DFT results

formula & symmetry & system & functional & lattice constant a [Å] & lattice constant c [Å] & density [g/cm³] & mean distance to the nearest neighbour [Å] & shortest distance from Mg to its first shell of neighbours [Å] & longest distance from Mg to its first shell of neighbours [Å] & measured \\
\hline
wurtzite MgTe & P63mc & -1% biaxial strain in the (0001) plane & DFT (PBE) & 4.562 & 7.563 & 3.701 & 2.804 & 2.804 & 2.820 & unstrained MgTe (wurtzite (B4), P63mc): a = 4.53, c = 7.36 Å; unstrained MgTe (wurtzite, P63mc): density = 3.85 g/cm³ \\